transition-state theory on HSE06-D3(BJ)//r2SCAN+rVV10 gives tetrakis(dimethylamido)hafnium adsorbed on a full inhibitor layer of acetylacetone (enol) (bound by Hacac + NH2* → C5H7O2* + NH3; 3.4 per nm²), less one molecule per cell, on a-Si3N4 with an areal density of 4.3 per nm² for NH2 and 4.3 per nm² for NH (1.16 nm² surface unit cell, gas-phase pressure of 10 Pa) (remark: not checked against measurements; one patch of a glass that a learned potential made; the slab has a lower form; with estimated vibrations) a log10 of the equilibrium fractional coverage by the intact molecule, ignoring reactions (250 °C) of -11.2.

transition-state theory on r2SCAN+rVV10 gives HfI4 adsorbed on a full inhibitor layer of butanethiol (bound by BuSH → C4H9* + S* + ½ H2; 2.7 per nm²), less one molecule per cell, on clean W(110) (1.48 nm² surface unit cell, gas-phase pressure of 10 Pa) (remark: not checked against measurements; with estimated vibrations) a log10 of the equilibrium fractional coverage by the intact molecule, ignoring reactions (250 °C) of 0.0.

transition-state theory on rev-vdW-DF2//r2SCAN+rVV10 gives tetrakis(tert-butoxo)hafnium adsorbed on a full inhibitor layer of trimethoxy(propyl)silane (bound by Si(nPr)(OMe)3 + H* → SiC5H13O2* + CH4O; 2.5 per nm²) on amorphous HfO2 with 6.7 OH per nm² (1.19 nm² cell, gas at 10 Pa) (remark: not checked against measurements; crowded by its periodic images; one patch of a glass that a learned potential made; with estimated vibrations) a log10 of the equilibrium fractional coverage by the intact molecule, ignoring reactions (250 °C) of -10.1.

transition-state theory on optB88-vdW//r2SCAN+rVV10 predicts that MoO2Cl2 adsorbed on a full inhibitor layer of butanoic acid (bound by nPrCOOH → C4H7O* + O* + ½ H2; 3.9 per nm²) on bare Mo(110) (1.54 nm² cell, gas at 10 Pa) (remark: not checked against measurements; it binds more strongly between the inhibitors; the inhibitors move aside, over an unknown barrier; with estimated vibrations) has a log10 of the equilibrium fractional coverage by the intact molecule, ignoring reactions (400 °C) of -6.2.

transition-state theory on optB88-vdW//r2SCAN+rVV10 predicts that (1-ethyl-1,4-cyclohexadiene)(ethylbenzene)ruthenium adsorbed on a full inhibitor layer of butanal (bound by butanal → C4H7O* + ½ H2; 3.8 per nm²), less one molecule per cell, on clean Ru(0001) (1.57 nm² surface unit cell, gas-phase pressure of 10 Pa) (remark: not checked against measurements; with estimated vibrations) has a log10 of the equilibrium fractional coverage by the intact molecule, ignoring reactions (250 °C) of -5.4.

transition-state theory on HSE06-D3(BJ)//r2SCAN+rVV10 gives MoO2Cl2 adsorbed on a full inhibitor layer of (dimethylamino)trimethylsilane (bound by SiMe3(NMe2) + H* → SiC3H9* + C2H7N; 2.7 per nm²) on amorphous Al2O3 with 7.2×10¹⁴ OH/cm² (1.11 nm² surface unit cell, gas-phase pressure of 10 Pa) (remark: not checked against measurements; one patch of a glass that a learned potential made; the slab has a lower form; with estimated vibrations) a log10 of the equilibrium fractional coverage by the intact molecule, ignoring reactions (400 °C) of -7.0.

transition-state theory on optB88-vdW//r2SCAN+rVV10 predicts that SiH4 adsorbed on Ge(100)-(2×1):H with one H per dimer atom (1.28 nm² surface unit cell, gas-phase pressure of 10 Pa) (remark: not checked against measurements) has a log10 of the equilibrium fractional coverage by the intact molecule, ignoring reactions (250 °C) of -7.7.

transition-state theory on optB88-vdW//r2SCAN+rVV10 predicts that tricarbonyl(1,3-cyclohexadiene)ruthenium adsorbed on a full inhibitor layer of butylphosphonic acid (bound by BuPO3H2 + OH* → PC4H10O3* + H2O; 3.4 per nm²), less one molecule per cell, on amorphous SiO2 with 4.1×10¹⁴ OH/cm² (1.45 nm² surface unit cell, gas-phase pressure of 10 Pa) (remark: not checked against measurements; one patch of a glass that a learned potential made; the slab has a lower form; with estimated vibrations) has a log10 of the equilibrium fractional coverage by the intact molecule, ignoring reactions (250 °C) of -4.3.

transition-state theory on optB88-vdW//r2SCAN+rVV10 predicts that bis(cyclopentadienyl)ruthenium adsorbed on a full inhibitor layer of acetic acid (bound by AcOH → C2H3O2* + ½ H2; 5.6 per nm²), less one molecule per cell, on TiN(100) (clean surface) (1.78 nm² surface unit cell, gas-phase pressure of 10 Pa) (remark: not checked against measurements; with estimated vibrations) has a log10 of the equilibrium fractional coverage by the intact molecule, ignoring reactions (250 °C) of -1.4.

transition-state theory on rev-vdW-DF2//r2SCAN+rVV10 predicts that pentakis(dimethylamido)tantalum adsorbed on Cu2O(100) surface bearing 5.6 bridging OH groups per nm², representing the native oxide of copper (1.43 nm² surface unit cell, gas-phase pressure of 10 Pa) (remark: not checked against measurements) has a log10 of the equilibrium fractional coverage by the intact molecule, ignoring reactions (250 °C) of -7.4.

transition-state theory on ωB97M-V//r2SCAN+rVV10 predicts that bis(ethylcyclopentadienyl)ruthenium adsorbed on a full inhibitor layer of aniline (bound by aniline + OH* → C6H6N* + H2O; 3.9 per nm²) on amorphous Ta2O5 with 4.7×10¹⁴ OH/cm² (1.27 nm² surface unit cell, gas-phase pressure of 10 Pa) (remark: not checked against measurements; one patch of a glass that a learned potential made; the slab has a lower form; with estimated vibrations) has a log10 of the equilibrium fractional coverage by the intact molecule, ignoring reactions (250 °C) of -6.8.

transition-state theory on rev-vdW-DF2//r2SCAN+rVV10 gives (dimethylamino)trimethylsilane adsorbed on Si0.5Ge0.5(100), with OH on each dimer's Si and H on its Ge, on alternate sides of the row (1.22 nm² surface unit cell, gas-phase pressure of 10 Pa) (remark: not checked against measurements; one random arrangement of the alloy) a log10 of the equilibrium fractional coverage by the intact molecule, ignoring reactions (250 °C) of -6.6.